Simulation summary

Crystal	Space group	Case	Functional	Remark	Result
InSb (F-43m) with Se on 3.12% of the Sb sites (4.5×10²⁰ cm⁻³)	-	periodic array of neutral dopants, at the undoped r2SCAN+rVV10 lattice, no spin-orbit coupling	HSE06 on r2SCAN geometries	not checked against measurements	doped-to-undoped band velocity ratio at the Fermi surface, corrected for supercell band folding 1.03; Bloch character of the unfolded band at the Fermi energy 93 %; relative Se weight in the band's Fermi-surface states 3.6 %; Fermi-surface band character from the original atom on the dopant site, before substitution 1.5 %
α-cristobalite SiO2(101) slab bearing 4.9 single silanols (≡Si-OH) per square nanometer of surface	-	band of the O-H stretch of weakly hydrogen-bonded OH bonded to Si (one mode per cell) at the reacting site before the step O-SiMe3* + SiH(NMe2)3 → O-SiH(NMe2)2* + SiMe3(NMe2) (earlier: SiMe3(NMe2) binds at O-H and loses NMe2 as HNMe2), computational cell 1.6 nm² in area	r2SCAN+rVV10	-	bond length averaged over the stretching bonds 0.968 angstrom; Cartesian harmonic force constant k coupling the two atoms along their bond 47.1 eV/Å²; H···O hydrogen-bond length 2.30 angstrom
vacant O site near the boundary between HfO2/SiO2 and a Si0.75Ge0.25(001) layer constrained to the in-plane Si lattice constant	-	1.2 Å into the amorphous SiO2 from interface 1, the upper (001) face of Si0.75Ge0.25 against SiO2, total charge 0, reaction: Si-Si + H2O → Si-OH + H-Si	r²SCAN	one path at one site in one model; may include a change elsewhere in the stack; only H's modes are counted, with one too many at the saddle; not checked against measurements	ΔZPE of the forward barrier for H -0.045 eV; zero-point energy contribution to the forward reaction barrier for deuterium -0.032 eV; change in reverse barrier height due to zero-point energy, H case 0.051 eV; ZPE(transition state) − ZPE(final state) for deuterium 0.036 eV; reaction ZPE change, products minus reactants, with ¹H -0.096 eV; change in reaction energy due to zero-point energy, deuterated -0.068 eV
tetragonal rutile tin dioxide	-	Sn-site Be, BTE-RTA, T = 300 K, off-centre Be with q = -2, n_def = 1 × 10^20 cm^-3, phonon–electron scattering omitted	PBEsol (partly with r2SCAN force constants) + T-matrix and Boltzmann transport	the same calculation in r2SCAN missed its lab check on dopants that give free carriers; the defect's scattering is probably a little low	frequency below which phonons carry 50% of the heat 2.3 THz; mean free path below which phonons carry 50% of the heat 38 nm
H loss from adsorbed (CH3)2NNH2 to give CH3N(CH2)NH2* and H* on Ru(0001) after preadsorption of 1.9 C5H5 per nm²	-	slab area 1.59 × 10⁻¹⁴ cm² per cell	RPBE//rev-vdW-DF2	any barrier to entering the layer is left out	transition-state energy referenced to the vapor-phase reactant 1.01 eV
GaAlAs2:Si (P-4m2, [Si] = 3.4×10²⁰ cm⁻³, 3.12% of Al sites)	-	ordered alloy supercell, periodic charge-neutral doping, pristine r2SCAN lattice constants, SOC not included	r²SCAN	the same calculation in HSE06 missed its lab check	calculated ΔEg on doping (host-like band edges) -0.017 eV
4H-SiC	P63mc	S on C's site next to interstitial O, 4H polytype, charge 0, on the C site with 4 Si at 1.89 Å, atom: S with 4 Si at 2.07 to 2.27 Å and 1 O at 2.29 Å, part of the defect	HSE06 ΔSCF on r2SCAN geometries	such values missed their lab check, which had only other elements	ΔEB(S 2p) relative to S_C (q = +2) -1.67 eV
Pd/Cu(111) (single adatom, B step, triangular microfacet)	-	-	transition-state theory on PBEsol with r2SCAN+rVV10's prefactor	the same calculation in r2SCAN+rVV10 missed its lab check on barriers	edge-diffusion jump rate per path along the base of the step at 25 °C 220000 s⁻¹; edge-diffusion jump rate per path along the base of the step at 100 °C 5.4e+06 s⁻¹; edge-diffusion jump rate per path along the base of the step at 250 °C 2.1e+08 s⁻¹; edge-diffusion jump rate per path along the base of the step at 400 °C 1.6e+09 s⁻¹
NH2OH-induced Zr-O bond rupture in the Zr(OH)3-OZr(OH)3 cluster model of ZrO2 in aqueous media with the reagent's O as the donor atom	-	plus 3 explicit H2O, etchant conc. 1 M, route beginning with attachment of the incoming group to the metal	r2SCAN-D4/SMD//B3LYP-D4	this method missed its lab check; includes the metal's uptake of water; the metal may hold too few waters; forms with a further bridge, which can be much lower, were left out	complexation free energy at 25 °C (reactant complex minus separated reactants) -58.5 kJ mol⁻¹; ΔG of the intermediate vs. separated reactants (bond intact, new ligand other than H2O on the metal, 25 °C) -94.4 kJ mol⁻¹; relative free energy of TS2 at 25 °C (Zr-O cleavage, separated reactants taken as zero) -46.4 kJ mol⁻¹; Gibbs free energy of the product complex relative to the separated reactants at 25 °C -75.3 kJ mol⁻¹
H_i in a supercell of m-HfO2(010) between Mo(110) electrode slabs	-	in m-HfO2, 3.5 Å from the electrode surface plane at interface 1, areal density 9.4×10¹³ cm⁻²	HSE06	one site in one model; the defect moves or rebonds away from this site	defect-to-electrode electron transfer (Bader charge analysis) -0.80; closest-neighbor bond length of the H atom, to Hf 2.170 angstrom; qB(H), the net Bader charge -0.64 e
the reaction CCCH2CH2CHO* → CCCH2CH2CO* + H* on Ir(100)	-	-	RPBE//rev-vdW-DF2	not checked against measurements	reaction energy for separately adsorbed reactants and products -0.74 eV
copper dialuminide (CuAl2)	I4/mcm, no. 140	O–vacancy complex (O_i–V_Al)	PBEsol	not checked against measurements	relative formation energy of O (most stable site = 0) under extreme Cu-rich conditions, at which a native defect forms at no energy cost 0.91 eV; relative formation energy of O (most stable site = 0) under extreme Al-rich conditions, at which a native defect forms at no energy cost 1.36 eV; formation energy above that of the most favorable O site, for chemical potentials at the middle of their allowed range 1.14 eV
Mo substituting for Al at the Σ3 (111)[1-10] symmetric tilt grain boundary in CsCl-type RuAl	-	areal solute density 6.49 atoms/nm²	r²SCAN	the solute's site lies off the boundary plane	shortest Mo–Ru interatomic distance 2.56 angstrom; shortest Mo–Al interatomic distance 3.07 angstrom; molybdenum solute charge by Bader partitioning 0.81 e; change in grain boundary normal expansion with respect to the clean boundary 0.13 angstrom
bare anatase TiO2(101)	-	surface Ti atom (bonded to 5 O, and to O of the adsorbate; 0.7 Å below the adsorbate-free surface's top heavy atom) beside intact adsorbed hexafluoroacetylacetone (enol), coverage 0.86 per nm²	r2SCAN+rVV10	at best metastable, as a reacted form is lower	minimum Ti–O bond length 1.91 angstrom; largest bond length d(Ti–O) 2.12 angstrom; Ti–O bond length to the adsorbate 1.93 angstrom
oxidative reaction of CH3C(O)OOH with the Si–Si linkage of the silicon model cluster Si(OH)3–Si(SiH3)3 in aqueous medium	-	with 3 extra water molecules treated explicitly, 1 mol L⁻¹ etchant, oxidation via a multistep mechanism	r2SCAN-D4/SMD//B3LYP-D4	this method missed its lab check	complexation free energy at 25 °C (reactant complex minus separated reactants) 11.3 kJ mol⁻¹; relative Gibbs energy of TS1 (Si-O bond forming and H transfer, 25 °C, separated reactants taken as zero) 57.6 kJ mol⁻¹; Gibbs free energy of the first intermediate (adduct) relative to the separated reactants at 25 °C 43.1 kJ mol⁻¹; Gibbs free energy change from the separated reactants to the second intermediate, an adduct, at 25 °C 37.7 kJ mol⁻¹; relative Gibbs free energy G_rel of TS3 versus separated reactants, Si-O formation, Si-Si and O-O bond breaking and H transfer, 25 °C 27.6 kJ mol⁻¹; Gibbs free energy of the product complex relative to the separated reactants at 25 °C -490.1 kJ mol⁻¹
bare (10-10)-oriented β-Si3N4 surface	-	N atom (in C2H6N; bonded to 2 C, and to Si of the surface) of reacted Hf(NMe2)4 (split into C6H17HfN3 (on N and Si), H (on N) and C2H6N (on Si)), surface coverage 0.76 nm⁻²	r2SCAN+rVV10	other products may be lower	bond length d(N-C) 1.46 angstrom; N–Si bond length to the surface 1.72 angstrom; height relative to the topmost heavy atom of the surface before adsorption 2.1 angstrom
aqueous cleavage of the Si-H bond of Si-H on the dimer of a nine-atom cage cut from Si(100) and capped with H (a cluster model of silicon) by OH⁻ with N(CH3)4⁺	-	with 3 extra water molecules treated explicitly, 1 mol L⁻¹ preassembled etchant, via an associative pathway	B3LYP-D4/C-PCM	this method missed its lab check	free energy rise between the two structures that determine the ωB97M-V barrier (25 °C) 80.7 kJ mol⁻¹
CHOH(ads) → COH(ads) + H(ads) on Al-terminated NiAl(100)	-	-	RPBE//rev-vdW-DF2	not checked against measurements	reaction energy for separately adsorbed reactants and products 0.21 eV
atomic Cl adsorbate on the CoSi (100) facet terminated by both Co and Si	-	chlorine in the energetically favored site, area density 1.3 nm⁻²	r2SCAN+rVV10 on rescaled rev-vdW-DF2 geometries	the same calculation in rev-vdW-DF2 missed its lab check on pure metals; the slab may have a lower magnetic state; the clean slab may be magnetic	adsorption energy of Cl referenced to gaseous HCl minus ½ H2, negative if exothermic -1.28 eV
hydroxylated wurtzite ZnO(0001), with 5.6 bridging OH per nm²	-	surface Zn atom (bonded to 4 O, and to O of the adsorbate; 1.1 Å below the adsorbate-free surface's top heavy atom; one of 2 alike) beside the adsorbed product of the step OH* + MeOH → OMe* + H2O, coverage 0.92 per nm²	r2SCAN ΔSCF on r2SCAN+rVV10 geometries	the slab has an unscreened polarization field; the slab's own field lowers the top's lines by roughly 0.2 eV against the substrate's; its calibration, in a metal, may not carry over; the product may have lower forms	EB(Zn 2p3/2) (adsorbate-free surface E_vac = 0, calibrated to one experimental line) 1024.49 eV
the gas-phase dissociative ionization e⁻ + NbF5(thf) → NbF4(thf) + F⁺ + 2 e⁻	-	thf: tetrahydrofuran	PBE0-D3(BJ)//ωB97X-D3(BJ)	not checked against measurements	thermochemical reaction threshold ΔE(0 K) 22.72 eV
an interstitial O2 molecule in amorphous In-Ga-Zn oxide (In:Ga:Zn = 1:3:6)	-	-	HISS	a learned potential made the glass; not checked against measurements; only 4 of 8 sites gave a value; it may sooner change its charge at most sites; a lower hop is often missed; one hop doesn't show how mobile it is; the sites that gave a value needn't be typical	standard deviation across sites next to voids of the minimum single-jump diffusion barrier of O2 (q = 0) 1.00 eV
molybdenum (Mo)	Im-3m, no. 229	ordered alloy with Ni substituting for 1 of 16 Mo atoms, uncharged Mo15Ni ordered cell, symmetry Pm-3m, pulled along [100] under uniaxial stress	r²SCAN	-	true stress σ at a tensile strain of 1% 3.44 GPa; true stress σ at a tensile strain of 2.5% 8.21 GPa; true stress σ at a tensile strain of 5% 15.1 GPa; true stress σ at a tensile strain of 7.5% 20.5 GPa; true stress σ at a tensile strain of 10% 24.4 GPa; true stress σ at a tensile strain of 11.2% 25.3 GPa
subsurface interstitial P under the Rh(111) surface	-	1.8 P atoms/nm², most stable site 2.15 to 4.3 Å deep	rev-vdW-DF2	this method missed its lab check on pure metals	solution energy of phosphorus with respect to gaseous PH3 less 3/2 H2 (exothermic negative) 0.75 eV; energy referenced to phosphorus adsorbed on the surface 3.05 eV
H_O in the TiN(001)/m-HfO2(010)/TiN(001) stack with 7.5 excess O per nm²	-	interface #1, 10.0 Å from the electrode's outermost atomic layer, in the monoclinic phase of HfO2, CN = 3 (Hf), 9.4×10¹³/cm²	r²SCAN	one site in one model	formal charge state of the defect at the electrode's EF 1 e; defect-to-electrode electron transfer (Bader charge analysis) 0.34; qB(H), the net Bader charge -0.64 e; closest-neighbor bond length of the H atom, to Hf 2.110 angstrom
amorphous GaZnO_x (Ga/Zn = 2/1)	-	O atom (neighbours Ga at 1.85 Å (which has 4 O), Ga at 1.88 Å (5 O), Ga at 1.93 Å (4 O); 2.61 Å from the defect) at an O vacancy (charge 0; the missing O was bonded to 2 Ga and 1 Zn; nearest metals Ga at 1.4 Å, Zn at 1.7 Å, Ga at 1.8 Å, Zn at 3.3 Å and Ga at 3.5 Å), broadening width 1 eV, energies corrected to reproduce the experimental peak in ZnO	r2SCAN with a full core hole	not checked against measurements; a learned potential made the glass	O K-edge σ_abs at peak 1 of 3 1.11 Mb; σ_abs at O K-edge peak 2 of 3 0.82 Mb; O K-edge NEXAFS cross section at the 3rd of 3 maxima 0.73 Mb
water attack facilitated by NH3(aq) on the SiN_x model cluster Si(NH2)2(OH)-NH2 with rupture of the Si–N bond	-	3 extra explicit H2O, [etchant] = 1 M, associative alternative to the lowest pathway found	DLPNO-CCSD(T)/CBS//B3LYP-D4 plus ωB97M-V/SMD solvation	this method missed its lab check; ωB97M-V's Si-N barriers are far below those from measured etch rates	maximum Gibbs energy rise from the reactants or any minimum to a later transition state at 25 °C 69.2 kJ mol⁻¹
gas-phase reaction HfCp2Cl2 + Si(NH2)4 → Hf(NH2)Cp2Cl + SiCl(NH2)3	-	second reactant: a molecular model of an amino group; surface modeled: silicon nitride	transition-state theory with Eckart tunneling on PBE0-D3(BJ)//ωB97X-D3(BJ)	not checked against measurements; part of the path wasn't followed, so the barrier may be higher	log10(k∞/cm³ molecule⁻¹ s⁻¹) at 100 °C -27.6; log10(k∞/cm³ molecule⁻¹ s⁻¹) at 200 °C -25.1; log10(k∞/cm³ molecule⁻¹ s⁻¹) at 300 °C -23.4; log10(k∞/cm³ molecule⁻¹ s⁻¹) at 400 °C -22.2
aqueous Al-N scission with NH3 as the etching species (Al(OH)2(H2O)-NHAl(OH)2(H2O) cluster for AlN)	-	plus 3 explicit H2O, etchant conc. 1 M, route beginning with attachment of the incoming group to the metal	r2SCAN-D4/SMD//B3LYP-D4	this method missed its lab check; the change with temperature is unreliable; the metal has fewer neighbors than in many solids, so may react far more easily than its film; the metal may hold too few waters; ωB97M-V's barriers on metals are below measured ones; forms with a further bridge, which can be much lower, were left out	common logarithm of the transition-state theory (TST) rate per bond per second in 1 molar etchant at 80 °C 4.0
amorphous Al2O3 bearing 7.2 OH groups per square nanometer	-	C atom (bonded to 3 H and N; one of 6 alike) of intact adsorbed ZrCp(NMe2)3, surface coverage 0.45 nm⁻²	r2SCAN ΔSCF on r2SCAN+rVV10 geometries	its lab check passed, but had no case like this; one small patch, and a learned potential made the glass; the surface is metastable, as it has a lower form; at best metastable, as a reacted form is lower; a bond of the surface opens	EB(C 1s) (adsorbate-free surface E_vac = 0, calibrated to one experimental line) 290.83 eV
amorphous GaZnO_x (Ga/Zn = 1/1)	-	Zn atom (bonded to 4 O at 1.91 to 2.08 Å), no defects, quench #4	LAK on r2SCAN geometries	such values missed their lab check; a learned potential made the glass	zinc-67 quadrupolar coupling C_Q 23.0 MHz
β-Ga2O3	C2/m	C on O's site next to S on O's site, charge +1, spin 1/2, on the O site with 3 Ga at a mean 1.91 Å and the O site with 3 Ga at a mean 1.91 Å, about C1 symmetry, nucleus: Ga with 5 O at 1.92 to 2.02 Å, 2.64 Å from the atom with the most spin	r2SCAN on HSE06 geometries	this charge is never the stable one	e²qQ/h for ⁶⁹Ga 31.9 MHz; local spin population from Voronoi analysis 0.026 electrons